Simulation summary

1. (10-10)-oriented Ti4GaC3 MAX phase surface: r2SCAN γ_surf 2.12 J m-2
2. LuAG (Lu3Al5O12): r2SCAN0 calculated minimum direct band gap 7.77 eV, calculated fundamental gap including spin–orbit effects 7.73 eV, ρ 6.81 g cm⁻³, energy relative to competing phases -19 meV atom⁻¹ [experiment: band gap 7.0 eV (garnet), density 6.73 g/cm³ (garnet, single crystal)]
3. trigonal Li2CoO2 [P-3m1, No. 164]: r2SCAN+U (remark: without scattering by spins) κph,a (300 K, r2SCAN+U BTE) 11.43 W m-1 K-1, r2SCAN+U phonon thermal conductivity in the b direction at 300 K from the Boltzmann transport equation 11.43 W m-1 K-1, κL along c at 300 K (r2SCAN+U, phonon BTE) 10.02 W m-1 K-1, maximum directional κL at 300 K from the r2SCAN+U phonon Boltzmann transport equation 11.43 W m-1 K-1, κl,avg (300 K, isotopically pure, BTE, r²SCAN+U) 11.05 W m-1 K-1
4. Mg2CdSe3 [Cc]: G0W0@r2SCAN (with r2SCAN's spin-orbit coupling added) calculated direct QP gap (G₀W₀+SOC) 3.43 eV, calculated direct QP gap minus fundamental QP gap (G_0W_0, SOC included) 0.00 eV